Computed values

crystal	system	method	remark	thermochemical threshold Eth(0 K) [eV]
the gas-phase dissociative electron attachment e⁻ + GeCl2(OH)2 → GeCl(OH)2⁻ + Cl	-	r²SCAN-D4//ωB97X-D3(BJ)	not checked against measurements	0.97
the gas-phase ion-pair formation e⁻ + ZnCl2(py) → ZnCl2⁻ + pyridine⁺ + e⁻	py: pyridine	B2GP-PLYP-D3(BJ)//ωB97X-D3(BJ)	not checked against measurements	9.20
reaction TiCl4(OH2)(g) + e⁻ → TiCl3(OH2)⁺(g) + Cl(g) + 2e⁻	-	PBE0-D3(BJ)//ωB97X-D3(BJ)	not checked against measurements	10.80
electron-impact ion-pair formation from gas-phase BCl(AsH3) giving B(AsH3)⁺ and Cl⁻	-	ωB97M-V//ωB97X-D3(BJ)	not checked against measurements; the neutral has a lower form	8.22
gas-phase dissociative electron attachment e⁻ + SnEt3 → SnEt2⁻ + C2H5	-	ωB97M-V//ωB97X-D3(BJ)	not checked against measurements	0.73
the gas-phase dissociative electron attachment e⁻ + YCl2 → YCl⁻ + Cl	-	B2GP-PLYP-D3(BJ)//ωB97X-D3(BJ)	not checked against measurements	4.47
gas-phase dissociative electron attachment e⁻ + GaHEt → GaH⁻ + C2H5	-	r²SCAN-D4//ωB97X-D3(BJ)	not checked against measurements	0.99
process e⁻ + ZrCl2(OH)2 → ZrCl2(OH) + OH⁻ (dissociative attachment, gas phase)	-	r²SCAN-D4//ωB97X-D3(BJ)	not checked against measurements	3.67
dissociative attachment process e + IrF2Cl → Cl + IrF2⁻ in the gas phase	-	PBE0-D3(BJ)//ωB97X-D3(BJ)	not checked against measurements	0.06
the gas-phase ion-pair formation e⁻ + SiCl3(O2CH) → SiCl3⁺ + O2CH⁻ + e⁻	-	CCSD(T)//ωB97X-D3(BJ)	not checked against measurements	9.46
gas-phase DEA channel Mo(CO)2(NH3) + e⁻ → Mo(CO)(NH3)⁻ + CO	-	B2GP-PLYP-D3(BJ)//ωB97X-D3(BJ)	not checked against measurements; a ground state's spin is unsure	1.95
gas-phase dissociative ionization e⁻ + AlH2(SiMe3) → AlH2 + SiMe3⁺ + 2 e⁻	-	ωB97M-V//ωB97X-D3(BJ)	not checked against measurements	9.03
gas-phase dissociative electron attachment e⁻ + AlMe3(CO) → AlMe2(CO) + CH3⁻	-	r²SCAN-D4//ωB97X-D3(BJ)	not checked against measurements	2.74
reaction PbI3(g) + e⁻ → PbI2(g) + I⁻(g)	-	PBE0-D3(BJ)//ωB97X-D3(BJ)	not checked against measurements	-2.24
gas-phase ion-pair formation e⁻ + BMe2(NH3) → BMe2⁻ + NH3⁺ + e⁻	-	PBE0-D3(BJ)//ωB97X-D3(BJ)	not checked against measurements	11.03
the gas-phase ion-pair formation e⁻ + AlMe3(SMe2) → AlMe2(SMe2)⁺ + CH3⁻ + e⁻	-	B2GP-PLYP-D3(BJ)//ωB97X-D3(BJ)	not checked against measurements	8.44
gas-phase dissociative ionization e⁻ + AlMe(NEtMe) → AlMe⁺ + NEtMe + 2 e⁻	-	PBE0-D3(BJ)//ωB97X-D3(BJ)	not checked against measurements	10.02
gas-phase dissociative ionization e⁻ + ZnCl2(NHMe2) → ZnCl2⁺ + HNMe2 + 2 e⁻	-	ωB97M-V//ωB97X-D3(BJ)	not checked against measurements	12.78
the gas-phase dissociative ionization e⁻ + SiMe(NCO) → SiMe + NCO⁺ + 2 e⁻	-	B2GP-PLYP-D3(BJ)//ωB97X-D3(BJ)	not checked against measurements	16.62
gas-phase dissociative electron attachment e⁻ + Zn(OH)(acac) → Zn(OH) + acac⁻	acac: acetylacetonato	ωB97M-V//ωB97X-D3(BJ)	not checked against measurements	1.38
reaction NH2Cl(g) + e⁻ → NHCl⁺(g) + H(g) + 2e⁻	-	PBE0-D3(BJ)//ωB97X-D3(BJ)	not checked against measurements; a ground state's spin is unsure	14.11
dissociative attachment process e + MoHF → H + MoF⁻ in the gas phase	-	B2GP-PLYP-D3(BJ)//ωB97X-D3(BJ)	not checked against measurements; a ground state's spin is unsure	1.73
electron-impact ion-pair formation from gas-phase BH3(PH3) giving BH2(PH3)⁺ and H⁻	-	PBE0-D3(BJ)//ωB97X-D3(BJ)	not checked against measurements	10.01
e + Fe(CO)4 → CO + Fe(CO)3+ + 2e (dissociative ionization, gas phase)	-	B2GP-PLYP-D3(BJ)//ωB97X-D3(BJ)	not checked against measurements; a ground state's spin is unsure; spin-contaminated	8.96